orthorhombic Ba2SrHf3O9 (Amm2), using the Ba2SrTi3O9 cell parameters | r2SCAN | electron effective mass: 0.45 m_e
TiO2-II (Pbcn), -1.5% biaxial strain in the (010) plane | vdW-DF-cx | electron effective mass: 2.09 m_e [lab value: unstrained TiO2 (anatase, I41/amd): electron mass = 1 m_e (single crystal)]
monoclinic zirconium(IV) oxide, (001) plane strained biaxially by -3% | LDA | electron effective mass: 1.89 m_e
rhombohedral SnHfO3 (R-3), (0001) plane strained biaxially by +3%, remaining dimensions unchanged | rev-vdW-DF2 | electron effective mass: 0.90 m_e